DFT results

With r2SCAN+rVV10, we obtain for AlMe3 adsorbed on α-cristobalite SiO2(101) with 4.9 OCH3 per nm² (molecularly adsorbed at 0.61 per nm²) (remark: at best metastable, as a reacted form is lower in r2SCAN+rVV10) a slab deformation energy of 0.29 eV, a deformation energy of the adsorbate of 0.26 eV, an interaction energy of adsorbate and substrate frozen in their adsorbed geometries of -1.61 eV and a nonlocal correlation contribution to the adsorption energy (dispersion) of -0.40 eV.